First-principles data

crystal	space group	case	theory	remark	result
amorphous phase of In-Ga-Zn-O with 3:2:1 cation stoichiometry	-	O atom (bonded to 1 In, 1 Ga and 2 Zn; to 1 Ga and 2 Zn without the defect; 3.06 Å from the defect) at an O vacancy holding one H (charge +1; as H on metal; the missing O was bonded to 1 In, 1 Ga and 2 Zn; nearest metals Ga at 1.9 Å, Zn at 2.3 Å, In at 2.5 Å, Zn at 2.6 Å and Ga at 3.2 Å)	DFT (r2SCAN)	not checked against measurements; a learned potential made the glass; includes a lasting rearrangement of the glass; without the cell's charged background, about 0.2 eV higher per unit of positive charge; with the core hole its sign may differ	initial-state oxygen 1s core-electron binding energy minus its mean value in the film without defects 0.35 eV; O 1s binding energy shift in the initial-state approximation, relative to the same atom without the defect 0.33 eV
aqueous Sn-O scission with H2O2 as the etching species (no O-O cleavage, Sn(OH)F2-OSn(OH)3 cluster for SnO2)	-	plus 3 explicit H2O, etchant conc. 1 M, route beginning with attachment of the incoming group to the metal	ωB97M-V/C-PCM//B3LYP-D4	this method missed its lab check; includes the metal's uptake of water; the metal may hold too few waters; forms with a further bridge, which can be much lower, were left out	complexation free energy at 25 °C (reactant complex minus separated reactants) -133.4 kJ/mol; Gibbs energy of activation Δ‡G for TS1 measured from the isolated reactants (formation of the Sn-O bond, 25 °C) -105.3 kJ/mol; ΔG of the intermediate vs. separated reactants (bond intact, new ligand other than H2O on the metal, 25 °C) -146.7 kJ/mol; ΔG(separated reactants → product complex) at 25 °C -98.5 kJ/mol
gas-phase formation of Hf(CH3S)Cl3 and HCl from HfCl4 and CH3SH by protonolysis	-	-	ωB97M-V//ωB97X-D3(BJ)	-	κ_Eckart (highest TS, 100 °C) 1; κ_Eckart (highest TS, 200 °C) 1; κ_Eckart (highest TS, 300 °C) 1; κ_Eckart (highest TS, 400 °C) 1
O_i near the a-HfO2/a-InGa3Zn2O8 interface	-	a-HfO2 side, 3.4 Å from interface 2, nearest neighbors 2 Hf and 1 O (q = +2), 3 Hf (q = -2)	DFT (r2SCAN)	one site in one model; one charge is only metastable; the glass itself may hold the carrier; includes a wider rearrangement of the stack; not converged with the cell's size; the same calculation in HSE06 missed its lab check	(+2/+1) charge transition level above the a-InGa3Zn2O8 VBM -0.13 eV
HfZrO4	Pc	Al on Hf's site next to Ti on Hf's site, polar orthorhombic phase, Hf and Zr in alternate (001) planes, charge -2, spin 1/2, about C1 symmetry, nucleus: O with 2 Zr at 2.09 to 2.22 Å, 1 Al at 2.10 Å and 1 Ti at 2.12 Å, 2.12 Å from the atom with the most spin	DD-PBE0 on HSE06 geometries	the sign means little, as η is near 1	¹⁷O CQ 0.79 MHz
a CuInP2S6-type monolayer of AgSbP2S6	-	relaxed from a polar start	r2SCAN+rVV10	not checked against measurements; it has no polar well	valence-band maximum (VBM) aligned to the vacuum above the slab (at a fraction 0.47 of the Γ→M line) -6.046 eV; conduction band edge at K with respect to the vacuum level above the slab -4.128 eV
4H-CSi	No. 186	nitrogen–beryllium defect pair (N_C–Be_Si), 4H polytype, charge 0, spin 1/2, on the hexagonal site of C and the hexagonal site of Si, about Cs symmetry, nucleus: C with 3 Si at 1.86 Å, with the most spin	DD-PBE0 on HSE06 geometries	-	isotropic HFCC for ¹³C 53.1 MHz; dipolar part of the ¹³C hyperfine interaction, (A∥ − A_iso)/2 44.2 MHz; N↑ − N↓ in the atom's Voronoi cell 0.474 electrons
0.25 ML O(hcp)/Ru(0001)-(2×2)	-	Cl atom (in Cl3Si; bonded to Si; Cl-Si 2.02 Å) of the adsorbed product of the step Si2Cl6 → SiCl3* + SiCl3* (SiCl3 = trichlorosilyl), at a coverage of 0.99/nm²	r2SCAN+rVV10	the product may have lower forms	height relative to the topmost heavy atom of the surface before adsorption 3.8 Å
C_Si near the SiO2/4H-SiC polar-face interfaces (model 3)	-	depth 5.1 Å in a-SiO2 from interface 1 with the Si face (0001) of 4H-SiC, site with 4 O neighbours	hybrid DFT (HSE06)	one site in one model; one charge is only metastable; this method missed its lab check; includes rebonding	E_vert(-1 → 0) − EV in 4H-SiC 0.45 eV; Franck-Condon relaxation energy in charge state 0 after the vertical transition from -1 2.99 eV; configuration-coordinate difference ΔQ between the 0 and -1 charge states 12.4 amu^½ Å
CoSi	P213	free-standing 0.76 nm thick (111) film, 12 atomic layers, unlike faces with the top one Co-terminated and cut 0.71 Å above the next Si layer, with 3 F atoms/nm² adsorbed in an ordered layer on the top face	DFT (r2SCAN)	not checked against measurements; magnetic here, unlike the bulk, perhaps spuriously	energy of adsorption per fluorine atom from 1/2 F2, negative when bound, neglecting zero-point vibrations -3.93 eV
AlMeCl2 adsorbed on bare monoclinic HfO2(-111)	-	non-dissociative adsorption, θ = 0.76 nm⁻²	r2SCAN+rVV10	not checked against measurements; counts from the monomer, though the vapour can be largely dimers	adsorption energy, negative when adsorption is favourable -3.44 eV
gaseous W(iPr)Cl5	-	name: pentachloro(isopropyl)tungsten	G0W0@ωB97X-D3(BJ)//ωB97X-D3(BJ)	not checked against measurements	ionization energy of occupied level 1, counted from the highest, degenerate levels grouped 9.8 eV; ionization energy of occupied level 2, counted from the highest, degenerate levels grouped 10.7 eV; ionization energy of occupied level 3, counted from the highest, degenerate levels grouped 11.3 eV; ionization energy of occupied level 4, counted from the highest, degenerate levels grouped 11.5 eV; ionization energy of occupied level 5, counted from the highest, degenerate levels grouped 12.0 eV; ionization energy of occupied level 6, counted from the highest, degenerate levels grouped 12.5 eV
interstitial H in amorphous In-Zn oxide (In:Zn = 1:1)	-	162-atom sample no. 1	HISS + transition-state theory with r2SCAN prefactors	a learned potential made the glass; the activation energy is too high, to judge by measurements	log10 D (cm²/s) at 100 °C, q = +1 -16.8
amorphous In-Ga oxide (In:Ga = 1:2)	-	Ga atom (bonded to 4 O; 3.92 Å from the defect) at an O vacancy (charge 0; the missing O was bonded to 3 Ga; nearest metals Ga at 1.6 Å, Ga at 1.7 Å, Ga at 2.3 Å, Ga at 2.9 Å and Ga at 3.1 Å)	DFT (r2SCAN)	such values missed their lab check; a learned potential made the glass	⁷¹Ga NMR quadrupolar coupling parameter C_Q -31.1 MHz; EFG asymmetry parameter η 0.86
Pt(CO) adsorbed on Si-terminated PtSi(011) (axes b < a < c) precovered with 12.7 Pt per nm²	-	1.58 nm² cell	optB88-vdW//rev-vdW-DF2	the same calculation in rev-vdW-DF2 missed its lab check on clean surfaces; the surface itself rearranges; the layer rearranges into a lower form than its reference; the layer is metastable	formation energy relative to Pt(s), CH4(g), H2O(g) and H2(g) 1.01 eV; adsorption energy difference from the bare surface (positive if weaker) -0.11 eV
bare Ge(100), with buckled dimers (p(2×2))	-	N atom (in C2H6N; bonded to 2 C, and to Ge of the surface) of the adsorbed product of the step Ta(NMe2)5 → Ta(NMe2)4* + NMe2*, coverage 0.78 per nm²	HSE06 ΔSCF on r2SCAN+rVV10 geometries	its lab check passed, but had no case like this; the product may have lower forms	BE(N 1s) relative to E_vac of the surface prior to adsorption (single-line experimental calibration) 402.81 eV
P at the Σ3 symmetric tilt GB (coherent twin, plane (112), axis [1-10]) in bcc W	-	substitutional solute on the W site, 2.71 atoms nm⁻²	PBEsol + SOC + Landauer transport	the same calculation in r2SCAN missed its lab check on pure metals' clean boundaries; may not be converged	solute-induced increase in specific grain boundary resistance 0.41 fΩ m²; Sharvin-corrected specific resistance 1.59 fΩ m²; average electron reflection coefficient 55.5 %; conductance per area from the Landauer formula 0.3480 ×10¹⁵ S/m²
aqueous conversion of [As(C2O4)2(OH)2]⁻ (octahedral, singlet, ligand bound by 4 carboxyl O) to [As(C2HO4)(C2O4)(OH)3]⁻ (octahedral, singlet, ligand bound by 3 carboxyl O, protonated at carboxyl O)	-	balanced by liquid water; ligand, in any protonation state: oxalate	PBE0-D3(BJ)/SMD//B3LYP-D4 with no outer waters	not checked against measurements	standard Gibbs free energy change at 25 °C 31.6 kJ/mol
(110)-oriented MgF2 surface	-	reaction Mg(acnac)* + F* + Hacnac(g) → Mg(acnac)2* + HF(g) (acnac = 4-iminopent-2-en-2-olate) at a top Mg atom (originally bonded to 5 F), 1.58 nm² supercell	HSE06-D3(BJ)//r2SCAN+rVV10	not checked against measurements; a state may be metastable	ΔE_uptake of the ligand 1.10 eV
amorphous Ga-Zn mixed oxide with a molar Ga-to-Zn ratio of 1:1	-	Ga atom (with a share of the trapped electrons; neighbours O at 1.91, 1.92 and 2.05 Å; nearest metal Zn at 2.42 Å; 4.29 Å from the defect) at interstitial H (charge -1; as a hydroxyl; nearest metals Zn at 2.4 Å, Zn at 2.5 Å, Ga at 2.6 Å, Ga at 2.7 Å and Zn at 2.7 Å)	r2SCAN ΔSCF	not checked against measurements; a learned potential made the glass; metals trap two of the electrons; includes a lasting rearrangement of the glass; without the cell's charged background, about 0.2 eV higher per unit of positive charge	ΔBE(Ga 2p) relative to the Ga mean in the defect-free film -0.57 eV
overlayer of Al2O3 on (001)-oriented In0.5Ga0.5As terminated by arsenic atoms	-	As dangling bond (backed by one Al, one Ga and one In) with added F (charge -2; 0.1 Å into the In0.5Ga0.5As from the interface; nearest its centre are Al at 1.4 Å, As at 1.7 Å and F at 1.7 Å) in a stack	PBEsol on HSE06 geometries	atoms' shifts narrowly missed their lab check; one small model of the interface; the alloy is an ordered stand-in; the passivant doesn't stay bonded at the defect; the defect has rebonded away from its first site	defect-induced initial-state Al 2p CLS of a single atom at 4.1 Å from the centre of the defect -0.56 eV; defect-induced initial-state In 3d CLS of a single atom at 4.1 Å from the centre of the defect -0.27 eV; defect-induced initial-state As 3d CLS of a single atom at 4.2 Å from the centre of the defect -0.30 eV; defect-induced initial-state Al 2p CLS of a single atom at 4.4 Å from the centre of the defect -0.35 eV; defect-induced initial-state O 1s CLS of a single atom at 4.4 Å from the centre of the defect -0.29 eV; defect-induced initial-state O 1s CLS of a single atom at 4.5 Å from the centre of the defect -0.54 eV
wurtzite AlN	-	yttrium–lithium defect pair (Y_Al–Li_Al), in the q = -2 charge state	DFT (r2SCAN)	such values missed their lab check, which had only other elements	aluminum 2p initial-state chemical shift in binding energy, referenced to the perfect lattice and averaged over the 2 atoms in the lower-valued of 2 distinct sets lying 2.8 Å from the centre of the defect -1.28 eV; initial-state Al 2p core-level binding energy shift relative to the pristine crystal, averaged over 2 atoms at 2.8 Å from the defect center (higher value of 2 inequivalent site types at that distance) -1.16 eV; Al 2p EB(defective) − EB(pristine) in the initial-state picture for an atom 3.6 Å from the defect centre -0.72 eV; initial-state Al 2p core-level binding-energy shift relative to the perfect crystal, averaged over 2 atoms 4.0 Å from the defect center -1.15 eV; initial-state Al 2p core-level binding-energy shift relative to the perfect crystal, averaged over 2 atoms 4.2 Å from the defect center -1.11 eV
monoclinic O2Zr	No. 14	chlorine–aluminum defect pair (Cl_O–Al_Zr), energetically preferred configuration in each charge state	hybrid DFT (HSE06)	the supercell may bias an open shell's anisotropy; unreliable, as a carrier is only weakly bound; not checked against measurements	gradient of formation energy against tensile biaxial strain, (001) plane, charge -1, p-type limit (EF at VBM) -24 meV/%; strain derivative of the defect formation energy under uniaxial tension along [100], charge state -1, Fermi level at the VBM -60 meV/%
Cl diffusion along the Σ11 (113)[1-10] symmetric tilt grain boundary in fcc Ir	-	-	DFT-PBEsol	the same calculation in r2SCAN missed its lab check	total activation energy for diffusion along [1-10] 2.62 eV; total activation energy for diffusion along [33-2] 3.64 eV; minimum activation energy over directions, referenced to bulk diffusion -0.85 eV; activation energy of the triple product sδD_gb minus that of bulk diffusion (easiest direction) -1.98 eV